Calculated properties

Crystal	Symmetry	Case	Theory	Remark	Result
MgZn3STe3	R3m	-	DFT-PBEsol	-	mean electron mass 0.12 m_e
SrPbS2	R-3m	-	DFT-HSE06	-	volume 27.2 Å³/atom
Zr3PtCu2Al3	P-62m	-	DFT-PBEsol	-	lowest optical phonon at the zone centre (negative if imaginary) 119.8 cm⁻¹; resistivity from phonons at 300 K (in the basal plane) 66.43 μΩ cm; resistivity from phonons at 300 K (along c) 40.77 μΩ cm; electron-phonon coupling constant λ 0.262; electrons' mean free path at 300 K 5.180 nm
orthorhombic ordered Si0.4Ge0.6	Imma, orthorhombic	-	DFT-PBEsol	without LO-TO splitting	top optical phonon 467 cm-1
triclinic LuAsSSe3	P1, triclinic	-	DFT-PBEsol	without LO-TO splitting	top optical phonon 347 cm-1
rhombohedral In3Al4P6As	R3m, rhombohedral	-	optB88-vdW	doubtful: it includes the strain energy of another functional's geometry	energy of formation -0.48 eV/atom
trigonal GeSi2	P3m1, trigonal	-1.2% uniaxial strain along [0001]	DFT-HSE06	-	calculated band gap 1.01 eV
tetragonal Y4Rh3Pd	P4/mmm, tetragonal	-	DFT-r2SCAN	-	energy of formation -0.90 eV/atom